Computed values

Formula & Symmetry & System & Theory & Remark & Result \\
\hline
NbCu3Al & Cmcm & -0.75% uniaxial strain along [001] & r2SCAN & - & volume 13.4 Å³ per atom \\
tetragonal CrNb$_{2}$CN$_{2}$ & I4/mmm & - & HSE06 & - & volume 10.4 Å³ per atom \\
tetragonal lead ferrotantalate (Pb$_{2}$FeTaO$_{6}$) & P4/mmm & -1.2% isotropic strain within the (110) plane & SevenNet-0 (machine-learned potential) & not the ground state & volume 13.0 Å³ per atom \\
rhombohedral ordered CuAl$_{0.5}$Ga$_{0.5}$O$_{2}$ & R$\bar{3}$m & - & r2SCAN & - & elastic constant C33 556.9 GPa; elastic constant C44 36.87 GPa; Poisson's ratio (Hill average) 0.316; longitudinal speed of sound in a polycrystal 7.020 km/s; transverse speed of sound in a polycrystal 3.643 km/s; elastic Debye temperature 556.4 K \\
Fe14CoPt & I4/mmm & - & PBEsol & - & magnetic moment 2.28 μB per atom \\
tetragonal K$_{2}$WCl$_{4}$I$_{2}$ & I4/mmm & - & PET-OMat-S (machine-learned potential) & without LO-TO splitting & highest zone-center phonon 320 cm⁻¹ \\
tetragonal Ru$_{4}$Pd$_{4}$Ni & I4/mmm & - & PBEsol & - & reflectance at 589 nm 77.66 %; refractive index at 589 nm 2.635; refractive index at 193 nm 0.790; extinction coefficient at 193 nm 2.105 \\
trigonal Nb$_{2}$Co$_{4}$Pt$_{3}$ & P$\bar{3}$m1 & - & r2SCAN & doubtful: the cell is unstable against strain in DFT & shear modulus (Hill average) 57.66 GPa; Young's modulus (Hill average) 158.9 GPa; elastic constant C11 369.5 GPa; elastic constant C12 162.5 GPa; elastic constant C13 118.0 GPa; elastic constant C33 421.4 GPa \\
Ta2FeZn & P4/mmm & - & LDA & - & elastic constant C13 174.2 GPa; elastic constant C33 292.1 GPa; elastic constant C44 119.8 GPa; Poisson's ratio (Hill average) 0.324; longitudinal speed of sound in a polycrystal 4.947 km/s; transverse speed of sound in a polycrystal 2.523 km/s \\
monoclinic C$_{4}$H$_{9}$P$_{7}$ & P2$_{1}$/m & - & rVV10 & - & density of states within about 0.4 eV of the Fermi level 0.091 states/eV per atom \\
monoclinic RuBi$_{2}$O$_{6}$ & C2/m & - & SevenNet-0 (machine-learned potential) & - & formation energy -1.10 eV per atom \\
Mo3S4Se2 & Cm & - & GFN1-xTB (tight binding) & doubtful: it relaxed to a cell whose proportions differ from the given one's by over 8% & hole mass (harmonic mean over directions) 1.132 m_e \\